Compound & Case & Functional & Remark & Log10 of the uptake rate on W(110) over that on Si3N4 (150 °C) & Log10 of the uptake rate on W(110) over that on Si3N4 (250 °C) \\
\hline
clean W(110) vs. a-Si3N4, σ(NH2) = 4.3 nm⁻², σ(NH) = 4.3 nm⁻² & initial uptake of bis(tert-butylimido)bis(dimethylamido)molybdenum after the inhibitor butanal (100 Pa; a layer with a one-molecule gap in each cell wherever it stays), precursor partial pressure 10 Pa & transition-state theory on rev-vdW-DF2//r²SCAN+rVV10 (no better than guessing on published processes) & this method missed its lab check on sticking probabilities; first steps on ideal surfaces, not a film's selectivity; one patch of a glass that a learned potential made; the slab has a lower form; this approach missed its lab check on selectivity; uptake on W(110) is rough & -16.7 & -14.1 \\